DFT results

Crystal & Functional & Density of states within about 0.2 eV of the Fermi energy [states/eV per atom] & Spin polarization ratio near the Fermi energy [%] & Highest spin moment of any atom [Bohr magnetons] & lab value \\
\hline
cubic perovskite monostrontium ruthenate & r2SCAN meta-GGA & 0.226 & -66.77 & 1.141 & SrRuO3 (perovskite, Pnma): ordered moment = 1.4 μB (for Ru, neutron diffraction) \\